Simulation summary

Ba2PtSiO6 in P41 by DFT-r2SCAN → net moment 0.00 μB per atom
SrY₂Se₄ in #10 by DFT-r2SCAN → net moment 0.00 μB per atom
Ge₂MoN₄ in #11 by DFT-r2SCAN → net moment 0.00 μB per atom
Mn₅Pd₄Sn₃ in #139 by DFT-r2SCAN (remark: the magnetic order is undecided) → net moment 0.36 μB per atom